Computed values

Crystal, Space group, Functional, Average DOS within approximately ±0.4 eV of the Fermi level [states/eV per atom]
trigonal Zr2Pt2SSe7, "P3m1, No. 156", rVV10, 0.206